Calculated properties

Within optB86b-vdW on r²SCAN geometries, Au migration by the vacancy mechanism in TaB2 (P6/mmm) (on Ta's site, paired with a vacancy of Ta) (remark: not checked against measurements; activation energies built on it missed their lab check) is found to have an activation energy for migration within the (001) plane of 5.61 eV, an upper limit on the migration energy for diffusion in all three dimensions of 7.84 eV and a highest transition-state energy among the impurity hops, referenced to the ground-state impurity–vacancy complex of 5.61 eV.
An O atom (bonded to 3 Ga; 3.60 Å from the defect) at interstitial H (charge -1; as H on metal; nearest metals Ga at 1.7 Å, Ga at 1.8 Å, Ga at 2.7 Å, Ga at 2.9 Å and Zn at 3.2 Å) in amorphous indium gallium zinc oxide with an atomic ratio of In:Ga:Zn = 1:4:1 was studied in DFT-r2SCAN (remark: such values missed their lab check; a learned potential made the glass; usually not the lowest form at this charge), where its nuclear quadrupole coupling constant C_Q of ¹⁷O equals 5.43 MHz and its EFG asymmetry parameter η equals 0.19.
Within DFT-HSE06, P_In near the interface of pseudomorphic In0.5Ga0.5As on InP(001) (6.8 Å from interface 1 on the InP side, site with 4 P neighbors) (remark: one site in one model) is found to have a spin-only total magnetic moment of the supercell, charge state +2 of 0.00 μB, a length of the shortest bond formed by the P atom, with P, in the +2 charge state of 2.252 Å and an IAO charge on the phosphorus atom (q = +2) of 0.47 e.
Within r²SCAN+rVV10, Ge(111), with one H on each top Ge atom, after adsorbing 14.4 O per nm² (1.25 nm² cell) (remark: a rebuilt layer, which a real surface needn't reach) is found to have an initial mean Bader charge of surface Ge later bonded to 3 added O of 0.16 e, a mean Bader charge of surface Ge bonded to 3 added O, after modification of 1.83 e, a ⟨d(Ge–Ge)⟩ of the intact back bonds before modification for surface Ge bonded to 3 of the added O atoms of 2.439 Å and a mean Ge–Ge back-bond length after modification, intact back bonds of surface Ge bonded to 3 added O of 2.413 Å.
The reaction BH3 → BH2* + H* (dissociative adsorption) on bare cubic TaN(100), distorted (1.54 nm² cell) was studied in r²SCAN+rVV10 (remark: this method missed its lab check on barriers; a structure isn't fully relaxed; its electronic state is in doubt; the ideal slab's distortion is peculiar to this cell), where its reverse barrier equals 0.01 eV.
Within ωB97M-V/SMD//B3LYP-D4, Si–Si backbond cleavage by aqueous HF2⁻ at SiH-Si in the H-terminated Si9 dimer cluster model of Si(100) (associative pathway, 3 additional explicit waters, etchant concentration 1 mol/L) (remark: this method missed its lab check; the change with temperature is unreliable) is found to have a maximum Gibbs energy rise from the reactants or any minimum to a later transition state at 80 °C of 112.3 kJ mol⁻¹ and a log10 k (Eyring, per bond, k in s⁻¹, 80 °C, 1 M etchant) of -3.7.
A C atom (in C5H13O2Si; bonded to 3 H and O; 3.2 Å above the adsorbate-free surface's top heavy atom) of the adsorbed product of the step N-H* + Si(nPr)(OMe)3 → N-Si(nPr)(OMe)2* + MeOH on (0001) surface of β-Si3N4 with NH2 and NH coverages of 6.0 and 6.0 nm⁻² (surface concentration Γ = 0.67 nm⁻²) was studied in r²SCAN ΔSCF on r²SCAN+rVV10 geometries (remark: not checked against measurements; the product may have lower forms), where its core-level C 1s binding-energy shift (relative to C bonded to 3 H and O in gaseous Si(nPr)(OMe)3, a mean over 3 such atoms) equals -0.97 eV, its initial-state part of the C 1s shift (relative to C bonded to 3 H and O in gaseous Si(nPr)(OMe)3, a mean over 3 such atoms) equals -0.09 eV and its final-state (screening) part of the C 1s shift (relative to C bonded to 3 H and O in gaseous Si(nPr)(OMe)3, a mean over 3 such atoms) equals -0.88 eV.
the reaction Ru(C6H6)(chd)* → Ru(cyclo[CH2CHCHCHCHCH])(C6H6)* + H* on Ru(10-15) precovered with 5.9 O per nm² (1.69 nm² cell, chd: 1,3-cyclohexadiene) was studied in rev-vdW-DF2 (remark: this method missed its lab check on clean surfaces' barriers; the layer rearranges into a higher form than its reference, and a lower one may exist; an adsorbate's ring lies on the surface, and has nearly left its metal; the barrier may be far too high, as the path may not begin at the reactant's lowest pose; the search may have missed a lower arrangement of the layer; the barrier may be too low, as DFT didn't follow the whole path), where its energy barrier for the surface reaction from the adsorbed initial state equals 0.57 eV.
Mg on B's site next to N on B's site in h-BN (P63/mmc) (at the measured lattice, charge +2, spin 1/2, about C1 symmetry, nucleus: N with 3 N at 1.27 to 1.36 Å, part of the defect, 4.04 Å from the atom with the most spin) was studied in DFT-HSE06, where its ¹⁴N isotropic hyperfine coupling constant equals -0.37 MHz, its axial part b of the ¹⁴N hyperfine interaction (A∥ = a_iso + 2b) equals -0.41 MHz, its ¹⁴N nuclear quadrupole coupling constant equals 0.91 MHz, its EFG asymmetry parameter η equals 0.28, its atomic spin population (Voronoi partitioning) equals -0.004 electrons and its local p-channel spin population (PAW-sphere projection) equals -0.003 electrons.
An O atom (bonded to 3 Ga at 1.85 to 2.02 Å) in a-In-Ga-O (cation ratio In:Ga = 1:2) (defect-free, melt-quenched sample 7) was studied in LAK on r²SCAN geometries (remark: such values missed their lab check; a learned potential made the glass), where its nuclear quadrupole coupling constant C_Q of ¹⁷O equals 5.83 MHz.
P at the coincidence boundary between Ru (0001) and WC-prototype TaN (0001) terminated by N (area per solute 1.01 nm², supercell with 16:13 surface cells, rotation angle 13.9°, in-plane strains in TaN of 2.2% and 2.2%) was studied in RPBE (remark: the same calculation in r2SCAN missed its lab check; an idealized interface, with no sites tried inside the TaN; the fracture surfaces are metastable), where its change in Griffith work of interfacial separation per solute atom (Rice-Wang, negative if embrittling), solute on the TaN fracture surface equals -0.18 eV.
Within binary-encounter-Bethe (BEB) theory on G0W0 levels//ωB97X-D3(BJ), gaseous HfF3(OH) (name: trifluoro(hydroxo)hafnium) (remark: not checked against measurements) is found to have an electron collisional ionisation rate coefficient in a Maxwellian plasma with kT_e = 2 eV of 4.1e-17 m³/s, an electron collisional ionisation rate coefficient in a Maxwellian plasma with kT_e = 3 eV of 6e-16 m³/s, an electron collisional ionisation rate coefficient in a Maxwellian plasma with kT_e = 5 eV of 6e-15 m³/s and an electron collisional ionisation rate coefficient in a Maxwellian plasma with kT_e = 10 eV of 4.3e-14 m³/s.
the Cd(OH)(H2O)2-SeH + H2O2 reaction in water (Cd–Se bond oxidation, cluster model of CdSe) (3 more waters included explicitly, 1 mol dm⁻³ etchant, oxidation proceeds stepwise) was studied in PBE0-D3(BJ)/SMD//B3LYP-D4 (remark: this method missed its lab check; the metal has fewer neighbors than in many solids, so may react far more easily than its film; the metal may hold too few waters; ωB97M-V's barriers on metals are below measured ones), where its maximum Gibbs energy rise from the reactants or any minimum to a later transition state at 25 °C equals 102.9 kJ mol⁻¹ and its log10 k (Eyring, per bond, k in s⁻¹, 25 °C, 1 M etchant) equals -5.2.
the dissociation step *Co(PF3)3 → *Co(PF3)2 + *PF3 on the (0001) facet of Co was studied in rev-vdW-DF2 (remark: this method missed its lab check; a bond is so stretched that an adsorbate may be little more than its pieces; a ligand is bound by another atom than usual), where its energy barrier for the surface reaction from the adsorbed initial state equals 0.36 eV.
An In atom (bonded to 6 O; 3.69 Å from the defect) at an O vacancy (charge 0; the missing O was bonded to 2 In, 1 Ga and 1 Zn; nearest metals In at 1.7 Å, Ga at 1.8 Å, Zn at 2.2 Å, In at 2.4 Å and In at 3.4 Å) in amorphous indium gallium zinc oxide with an atomic ratio of In:Ga:Zn = 3:2:1 was studied in HSE06 on r²SCAN geometries (remark: such values missed their lab check, which had only other elements; a learned potential made the glass), where its QCC C_Q for In-115 equals 278 MHz.
Within optB88-vdW//rev-vdW-DF2, Al(CH3)3* dissociation to Al(CH3)2* and CH3* on the Al-terminated RuAl(100) surface at a precoverage of 5.6 Cl nm⁻² (surface cell area 1.07 nm²) (remark: this method puts whole depositions too far uphill; the search may have missed a lower arrangement of the layer) is found to have a reaction energy with each species adsorbed separately of -0.22 eV.
Within rev-vdW-DF2 with spin-orbit coupling, a 6-layer stack of MoS2 in AbA BcB CaC AbA BcB AbA stacking (sites lettered from the bottom, anions in capitals) (remark: not checked against measurements) is found to have an electrostatic potential offset of layer 2 relative to layer 1 (averaged over each layer's atoms, layers labelled from the bottom) of -53.0 mV, an electrostatic potential offset of layer 3 relative to layer 2 (averaged over each layer's atoms, layers labelled from the bottom) of -63.2 mV, an electrostatic potential offset of layer 4 relative to layer 3 (averaged over each layer's atoms, layers labelled from the bottom) of -63.3 mV, an electrostatic potential offset of layer 5 relative to layer 4 (averaged over each layer's atoms, layers labelled from the bottom) of -61.6 mV and an electrostatic potential offset of layer 6 relative to layer 5 (averaged over each layer's atoms, layers labelled from the bottom) of 51.2 mV.
A Si atom (bonded to 2 H and N, and to 2 O of the surface) of intact adsorbed SiH3(NEt2) on hydroxylated (-111) face of monoclinic-phase HfO2 bearing 2.3 terminal and 2.3 bridging OH groups per square nanometer (surface concentration Γ = 0.76 nm⁻²) was studied in r²SCAN+rVV10, where its smallest bonded Si–H distance equals 1.51 Å, its length of the longest silicon–hydrogen bond equals 1.59 Å, its Si-N bond distance equals 1.86 Å, its length of the shortest bond from silicon to surface oxygen equals 1.80 Å, its Si-O bond length to surface (max) equals 1.82 Å and its height above the topmost non-hydrogen atom of the adsorbate-free surface equals 0.4 Å.
The band of the bend of NH bonded to two Mo and N (the higher in wavenumber of 2 such; one mode per cell) at the reacting site after the step N2H4 → NHNH2* + H* (N2H4 dissociates at a bond to H) on bare Mo(110) surface (cell area 1.1 nm²) was studied in r²SCAN+rVV10 (remark: such values missed their lab check in r2SCAN+rVV10; the product may have lower forms), where its harmonic wavenumber equals 1340 cm^-1 and its harmonic wavenumber after deuteration (H → D) equals 1044 cm^-1.
A C atom (in C2H6N; bonded to 3 H and N; one of 2 alike) of the adsorbed product of the step Sn(NMe2)4 → Sn(NMe2)3* + NMe2* on bare (10-10) facet of hexagonal wurtzite ZnO (surface concentration Γ = 0.75 nm⁻²) was studied in HSE06 ΔSCF on r²SCAN+rVV10 geometries (remark: its lab check passed, but had no case like this; the product may have lower forms), where its C 1s core-level binding energy (CLBE, from the surface's pre-adsorption vacuum level, aligned to one measured peak) equals 290.12 eV.
gaseous LiCp (name: (cyclopentadienyl)lithium) was studied in binary-encounter-Bethe (BEB) theory on G0W0 levels//ωB97X-D3(BJ) (remark: not checked against measurements), where its electron-impact TICS at 70 eV equals 14.6 Å², its electron-impact TICS at 100 eV equals 13.9 Å², its electron-impact TICS at 200 eV equals 10.7 Å², its electron-impact TICS at 500 eV equals 6.18 Å² and its electron-impact TICS at 1000 eV equals 3.72 Å².
Pb on Cu sites at the Σ9 (221)[1-10] STGB in fcc Cu (0 K tensile test normal to the GB at fixed cross section, one Pb solute per 0.39 nm² of GB, bicrystal model with 80 sites, 5.1 Å smallest width and 12 Å GB spacing, elongation relative to the clean bicrystal, tension positive) was studied in DFT-PBEsol, where its normal stress σ_n (ε = 18%) equals 14.8 GPa, its normal stress σ_n (ε = 18.75%) equals 13.5 GPa and its normal stress σ_n (ε = 19.5%) equals 13.6 GPa.
An O atom (bonded to 3 Ga; 3.57 Å from the defect) at an O vacancy (charge +2; the missing O was bonded to 3 Ga; nearest metals Ga at 1.4 Å, Ga at 2.2 Å, Ga at 2.4 Å, Ga at 3.4 Å and Ga at 3.5 Å) in amorphous In-Ga oxide (In:Ga = 1:5) was studied in LAK on r²SCAN geometries (remark: such values missed their lab check; a learned potential made the glass; the structure isn't a minimum in HSE06; includes a lasting rearrangement of the glass), where its nuclear quadrupole coupling constant C_Q of ¹⁷O equals 5.33 MHz.
The arsenic-lithium pair (As_N–Li_Ga) in gallium mononitride (charge 0, atom: Ga with 3 N at 1.93 to 1.94 Å and 1 As at 2.34 Å, 2.3 Å from the defect) was studied in DFT-r2SCAN (remark: HSE06 may give another structure), where its net Bader charge on Ga in the ground state equals 1.40 e and its Bader charge difference Δq of Ga (defective minus pristine crystal) equals -0.21 e.
Within PBEsol ΔSCF on r²SCAN+rVV10 geometries, an O atom (bonded to H and O) of intact adsorbed H2O2 on clean (110)-oriented GaAs surface (surface concentration Γ = 0.74 nm⁻²) (remark: not checked against measurements; at best metastable, as a reacted form is lower; less sure, as electrons probably drifted into a level that the hole pulls down) is found to have a chemical shift ΔE_b of the O 1s photoelectron line, referred to O attached to H and a second O in gas-phase H2O2 of -3.44 eV.
Within DFT-PBEsol, a random distribution of Ru on the Ir sublattice of cubic iridium (Fm-3m) (concentration of 25.0 per 100 host sites) is found to have a typical d_NN(Ru–Ru) of 2.66 Å, a typical shortest Ru–Ir distance for each Ru atom of 2.67 Å and a typical d_NN(Ir–Ir) of 2.68 Å.
Within PBE0-D3(BJ) on r²SCAN+rVV10 geometries, the reaction Si-C + CH3OH → Si-OCH3 + H-C of one molecule with one Si-C bond in SiBCN glass (H atomic fraction 8%, model stoichiometry Si28B24N54C8H10) (at a typical Si–C linkage of 1.81 Å, target Si bonded to 2 N and 2 C, leaving C to 2 B and 2 Si, with Si–C–X angles of 81°, 104° and 132°) (remark: the same calculation in r2SCAN+rVV10 missed its lab check on reaction energies; the glass is a bond-switching model; other bonds change too; this glass's gap and easiest reactions may be those of defects; the attacked bond doesn't fully break) is found to have an energy change on reaction, starting from the free gas and the gas-free glass (negative when favoured) of 1.90 eV.
single Sr atom on Se-deficient freestanding monolayer 1H-MoSe2, one Se atom removed from the top surface (adsorbed from above, 80-atom sheet supercell) was studied in HSE06+rVV10 on r²SCAN+rVV10 geometries, where its highest occupied molecular orbital (HOMO) energy with respect to the vacuum on the atom's side of the sheet equals -4.92 eV and its lowest unoccupied eigenvalue aligned to the electrostatic vacuum potential on the atom's side equals -3.46 eV.
Within r²SCAN-D4//ωB97X-D3(BJ), the gas-phase dissociative ionization e⁻ + Se(NHMe)(NEtMe) → Se(NEtMe) + NHMe⁺ (rearranged) + 2 e⁻ (remark: not checked against measurements) is found to have a thermodynamic threshold energy at 0 K of 7.95 eV.
Within r²SCAN+rVV10//rev-vdW-DF2, the reaction Si3H8* → SiH3SiH2* + SiH3* on Si-terminated TaSi2(10-12) precovered with 7.9 Br per nm² (1.53 nm² cell) (remark: not checked against measurements; the surface itself rearranges; an adsorbed state may be short-lived; it may split as it lands; the layer has a lower arrangement that the search missed; may include a further rebuilding of the surface) is found to have a reaction energy with each species adsorbed separately of 1.53 eV.
Within CCSD(T) with a fixed core hole on r²SCAN+rVV10 geometries, a Si atom (bonded to 2 H and 2 C) of gaseous dimethylsilane (SiH2Me2) (molecule in isolation) is found to have a shift in Si 2p3/2 core ionisation energy relative to silicon attached to 4 H in SiH4 gas of -0.79 eV.
Within HSE06 on r²SCAN geometries, an O atom (bonded to 3 In; 3.20 Å from the defect) at an O vacancy (charge +2; the missing O was bonded to 4 In; nearest metals In at 2.2 Å, In at 2.5 Å, In at 2.5 Å, In at 2.6 Å and In at 3.1 Å) in amorphous indium gallium zinc oxide with an atomic ratio of In:Ga:Zn = 4:1:1 (remark: such values missed their lab check; a learned potential made the glass) is found to have a nuclear quadrupole coupling constant C_Q of ¹⁷O of 4.47 MHz.